First-principles data

## ruthenium (0001) (clean starting surface, added oxygen coverage 4.0 nm⁻²), recoil ejection of O from the surface, kick along the outward normal to the O atom, which has 3 O-Ru bonds to the surface and is outermost, 0.76 nm² cell at 0 K, one trajectory after a recoil of 6.472 eV
r2SCAN molecular dynamics results
force pulling the O back (at 6.33 fs): 4.51 eV/Å
force pulling the O back (at 14.24 fs): 4.44 eV/Å
force pulling the O back (at 25.95 fs): 1.76 eV/Å
force pulling the O back (at 40.03 fs): 1.03 eV/Å
force pulling the O back (at 64.03 fs): 0.45 eV/Å

## SiO2 in the α-cristobalite phase with 4.9 F atoms per nm² on its (101) facet, recoil ejection of O from the surface, kick along the outward normal to the O atom, which has 2 O-Si bonds to the surface and lies 1.42 Å below the highest atom, 1.63 nm² cell at 0 K, one trajectory after a recoil of 11.92 eV
r2SCAN molecular dynamics results
force pulling the O back (at 92.49 fs): 0.08 eV/Å
force pulling the O back (at 128.42 fs): 0.00 eV/Å

## monoclinic-phase ZrO2(-111) without adsorbates, recoil ejection of O from the surface, kick along the outward normal to the O atom, which has 3 O-Zr bonds to the surface and lies 0.45 Å below the highest atom, 1.33 nm² cell at 0 K, one trajectory after a recoil of 10.53 eV
r2SCAN molecular dynamics results
force pulling the O back (at 56.19 fs): 0.51 eV/Å
force pulling the O back (at 70.68 fs): 0.30 eV/Å

## bare anatase TiO2(101), recoil ejection of O from the surface, kick along the outward normal to the O atom, which has 3 O-Ti bonds to the surface and lies 0.64 Å below the highest atom, 1.16 nm² cell at 0 K, one trajectory after a recoil of 10.32 eV
r2SCAN molecular dynamics results
force pulling the O back (at 59.15 fs): 0.42 eV/Å